Simulation summary

Task: estimate the DFT-PBEsol result for CsYIn₂Br₆ in #146.
Answer: hole mass (harmonic mean over directions) 0.844 m_e, shear modulus (Hill average) 1.96 GPa, Young's modulus (Hill average) 5.59 GPa, elastic constant C11 17.66 GPa, elastic constant C12 15.94 GPa and elastic constant C13 10.40 GPa

Task: estimate the DFT (r2SCAN) result for KNaLiP in #160 (remark: doubtful).
Answer: hole mass (harmonic mean over directions) 0.785 m_e

Task: estimate the hybrid DFT (HSE06) result for Cu₄SnSiS₆ in #8 (remark: doubtful).
Answer: hole mass (harmonic mean over directions) 0.867 m_e

Task: estimate the DFT-PBEsol result for Li₃AsSe₃S in #8.
Answer: hole mass (harmonic mean over directions) 0.969 m_e, shear modulus (Hill average) 8.88 GPa, Young's modulus (Hill average) 24.14 GPa, Poisson's ratio (Hill average) 0.359 and longitudinal speed of sound in a polycrystal 3.455 km/s